DFT results

Formula & Symmetry & Case & Method & Remark & Result \\
\hline
otherwise H-covered 4H-SiC(11-20) & - & band of the Si-H stretch of SiH bonded to three C (mixed with the Si-H stretch of SiH3 bonded to C; the lower in wavenumber of 2 such; 2 modes per cell) at the reacting site after the step SiH4(g) → SiH3* + H* (at two bonded surface atoms (bare Si and bare C)), 1.1 nm² cell & GGA-PBEsol & the product may have lower forms & intensity-weighted centroid of the harmonic frequencies 2086 cm^-1 \\
CaPdSn2 & Cmcm & r2SCAN structure, axes a < c < b & HSE06 + Boltzmann transport with a constant mean free path & the same calculation in r2SCAN missed its lab check & n_H(295 K) from the magnitude of the mean Hall coefficient 4.30 ×10²² cm⁻³; 295 K Hall mobility per nm of MFP 0.819 cm²/Vs \\
clean, 2×1-reconstructed (001) face of silicon & - & band of the twist of GeH2 bonded to Ge and Si (one mode per cell) at the reacting site after the step Ge2H6(g) → Ge2H5* + H* (at neighbouring atoms of two dimers in one row (bare Si and bare Si)), cell area 2.4 nm² & r2SCAN+rVV10 & not checked against measurements; this method's intensities are noisy on Si and Ge, and weak ones by twofold or more; the product may have lower forms & IR intensity per cell with the field normal to the surface 0.9 km/mol \\
gas-phase reaction Al(OEt)3 + NH3 → Al(NH2)(OEt)2 + EtOH & - & - & ωB97M-V//PBE0-D3(BJ) & not checked against measurements & ΔH_298K for the reaction 43.9 kJ mol⁻¹; reaction Gibbs energy, Δ_rG, at T = 298 K and p = 1 bar 34 kJ mol⁻¹; reaction Gibbs energy, Δ_rG, at T = 500 K and p = 1 bar 25 kJ mol⁻¹; reaction Gibbs energy, Δ_rG, at T = 700 K and p = 1 bar 15 kJ mol⁻¹ \\
Co(PF3)2 on the mixed aluminum/cobalt-terminated CoAl (110) surface & - & - & rev-vdW-DF2 & - & sum of net atomic Bader charges over the adsorbate -0.67 e; adsorption-induced work function change at a coverage of one adsorbate per 0.91 nm² 0.63 eV; maximum harmonic vibrational wavenumber of the adsorbate 853 cm^-1 \\
amorphous SiO2 with 4.1 OH/nm² & - & reaction Ru(tmm)(CO)3 → Ru(tmm)(CO)2* + CO (Ru(tmm)(CO)3 = tricarbonyl(trimethylenemethane)ruthenium) at a full inhibitor layer of HCOOH (bound by HCOOH + OH* → CHO2* + H2O; 4.1 per nm²), 1.45 nm² surface unit cell, gas-phase pressure of 10 Pa & transition-state theory on HSE06-D3(BJ)//r2SCAN+rVV10 & not checked against measurements; one patch of a glass that a learned potential made; the separated products may be too high; the slab has a lower form; with estimated vibrations & activation energy from the local Arrhenius slope for gaseous product desorption at 250 °C 0.26 eV; log10 of the rate coefficient for desorption of the gaseous product in s⁻¹ at 250 °C 12.6 \\
oxidation of the Si-Si bond in the silicon cluster model SiH(SiH3)2-SiH3 by H2O2 in aqueous solution & - & explicit solvation by 3 extra waters, 1 molar etchant, oxidation in more than one elementary step & B3LYP-D4/C-PCM & this method missed its lab check & G(top) − G(bottom) at 25 °C for the two points that set the ωB97M-V barrier 130.1 kJ mol⁻¹ \\
amorphous phase of InGaZnO4 (270 K/ps quench) & - & O atom (bonded to 1 Ga and 2 Zn at 1.85 to 1.97 Å), pristine, quenched model 1 & r²SCAN & such values missed their lab check; a learned potential made the glass; the sign means little, as η is near 1 & C_Q(¹⁷O) 5.31 MHz; quadrupolar asymmetry parameter η_Q 0.96 \\
monoclinic HfO2(010) between Pt(111) electrodes & - & mean line of the regular O atoms 3 to 5.5 Å from the metal in the monoclinic HfO2(010) in a stack & LAK ΔSCF on r2SCAN geometries & one small model of the interface; the oxide's binding energies are probably too high & BE(O 1s) from the Fermi level after calibration against a single measured line 530.18 eV \\
cleavage of the In–As bond by aqueous OH⁻ in the InCl2(H2O)-AsH2 cluster model of InAs & - & with 3 extra water molecules treated explicitly, 1 mol L⁻¹ etchant, via hydrolysis & LC-ωPBE-D3(BJ)/SMD//B3LYP-D4 & this method missed its lab check; the metal has fewer neighbors than in many solids, so may react far more easily than its film; the metal may hold too few waters; ωB97M-V's barriers on metals are below measured ones & Δ‡G at 25 °C (greatest increase from the reactants or any preceding local minimum) 103.1 kJ mol⁻¹; log10 of the reaction rate per bond in 1/s from the Eyring equation at 25 °C with 1 M etchant -5.3 \\
gas-phase dissociative electron attachment e⁻ + MoCpH(CO) → MoH(CO) + Cp⁻ & - & - & PBE0-D3(BJ)//ωB97X-D3(BJ) & not checked against measurements & thermochemical threshold E_th(0 K) 2.16 eV \\
the gas-phase dissociative ionization e⁻ + n-C4F9 → CF3CF2CF2CF + F⁺ + 2 e⁻ & - & parent molecule: nonafluorobutyl radical & PBE0-D3(BJ)//ωB97X-D3(BJ) & not checked against measurements & thermochemical threshold E_th(0 K) 22.41 eV \\
gallium zinc oxide (amorphous, 5 Ga per 1 Zn) & - & Ga atom (neighbours O at 1.88, 1.91, 2.04 and 2.07 Å; H at 1.59 Å; nearest metal Ga at 2.90 Å; 1.58 Å from the defect) at an O vacancy holding one H (charge -1; as H on metal; the missing O was bonded to 3 Ga; nearest metals Ga at 1.5 Å, Ga at 1.7 Å, Ga at 1.9 Å, Ga at 3.3 Å and Ga at 3.5 Å) & r2SCAN ΔSCF & not checked against measurements; a learned potential made the glass; metals trap two of the electrons, and in HSE06 such forms are almost never as stable as charge +1; without the cell's charged background, about 0.2 eV higher per unit of positive charge & Ga 2p core-level binding energy shift relative to the Ga average in the defect-free film -0.34 eV \\
N-site-doped GaN (P63mc, [Si]/([Si]+[N]) = 2.78%, N_Si = 1.2×10²¹ cm⁻³) & - & neutral dopants arranged periodically, fixed undoped r2SCAN cell, without spin-orbit interaction & TASK on r2SCAN geometries & not checked against measurements & band velocity relative to the undoped band's (corrected for the array's band folding, valence band, at the level that one hole per dopant would reach) 0.96; fraction of spectral weight preserved in the unfolded valence band at the energy that one hole per impurity atom would reach 68 %; share of the band on Si (valence band, at the level that one hole per dopant would reach) 0.3 %; share of the band on the replaced atom before doping (valence band, at the level that one hole per dopant would reach) 2.1 % \\
appearance of Br⁺ from gaseous BCl2Br under electron impact (co-products: BCl2 + 2 e⁻) & - & - & ωB97M-V//ωB97X-D3(BJ) & not checked against measurements & thermochemical threshold E_th(0 K) 15.99 eV \\
tetragonal (P42/nmc) ZrO2 with La on 3.12% of the cation sites, Al on 3.12% of the cation sites and compensating vacancies on 1.56% of the O sites & - & stress-free, one quasi-random Zr30LaAlO63 cell & DFT-LDA & not checked against measurements & pseudocubic lattice parameter, shortest axis 5.056 angstrom; middle pseudocubic lattice parameter 5.063 angstrom; max(a_pc, b_pc, c_pc) 5.076 angstrom \\
wurtzite CoO(0001) with 5.7 bridging OH per nm² (a model of native cobalt oxide) & - & H2 adsorbed on a full inhibitor layer of acetylacetone (enol) (bound by Hacac + OH* → C5H7O2* + H2O; 2.8 per nm²), 1.40 nm² supercell & r2SCAN+rVV10 & this method missed its lab check on layers' densities and losses & energy of molecular adsorption, with negative values meaning bound -0.10 eV \\
Mo(PF3)* → Mo* + PF3* on the Si-terminated (110) surface of Mo3Si & - & - & optB88-vdW//rev-vdW-DF2 & the same calculation in rev-vdW-DF2 missed its lab check; no saddle was found on the path & barrier along the proposed path, relative to the adsorbed reactant 1.11 eV \\
clean (111) surface of copper & - & reaction [C8H17S]* + Ru(EtCp)2 → EtCp* + [C8H17S]Ru(EtCp) (Ru(EtCp)2 = bis(ethylcyclopentadienyl)ruthenium) at a full inhibitor layer of 1-octanethiol (bound by OctSH → C8H17S* + ½ H2; 6.1 per nm²), less one molecule per cell,, 1.48 nm² surface unit cell, gas-phase pressure of 10 Pa & transition-state theory on r2SCAN+rVV10 & not checked against measurements; a higher saddle may lie on the way; an inhibitor lifts off the surface, over an unknown barrier; from a constrained structure, not a true saddle; includes a rearrangement of the surface; the top may be a constrained point on the way into the layer; with estimated vibrations & Arrhenius activation energy referenced to the adsorbed state at 250 °C 2.69 eV; log10 of the prefactor of the reaction from the adsorbed state in s⁻¹ at 250 °C 13.9; log10 k_fwd (k_fwd in s⁻¹, adsorbed reactant) at 250 °C -12.0; log10 of the reaction probability at 250 °C -31.3 \\
amorphous Al2O3 with 7.2 OH per nm² & - & Al atom (bonded to C and 2 Cl, and to O of the surface) of intact adsorbed AlMeCl2, coverage 0.90 per nm² & PBEsol ΔSCF on r2SCAN+rVV10 geometries & not checked against measurements; one small patch, and a learned potential made the glass; the surface is metastable, as it has a lower form & core-level Al 2p3/2 binding-energy shift (relative to Al bonded to C and 2 Cl in gaseous AlMeCl2) -2.04 eV \\
polycrystalline C11b MoSi2 interconnect line with a 1 nm nonconducting liner & - & trench twice as deep as wide, 295 K, diffuse walls, grain length a third of the conductor's width & LAK + a Boltzmann-Landauer line model & not checked against measurements; some of the line model's inputs missed their lab checks; the grain boundaries' resistance may depend on the cell; the grain boundaries' resistance may not be converged & resistance per unit length for a 12 nm wide trench 53700 Ω/μm \\
gas-phase dissociative ionization e⁻ + ZrCpF → ZrF⁺ + Cp + 2 e⁻ & - & - & ωB97M-V//ωB97X-D3(BJ) & not checked against measurements & thermochemical threshold E_th(0 K) 11.32 eV \\
Si diffusion along the Σ5 (310)[001] symmetric tilt grain boundary in bcc Mo & - & - & RPBE & the same calculation in r2SCAN missed its lab check & segregation energy relative to the most stable site in bulk Mo (negative = favourable) -0.53 eV \\
the intermediate in the aqueous cleavage of the Si-F bond of Si(OH)3-F by water & - & 3 further explicit waters, in pure water, associative path; at this point: adduct & B3LYP-D4/C-PCM & - & r(Si–F_leaving) 1.740 angstrom \\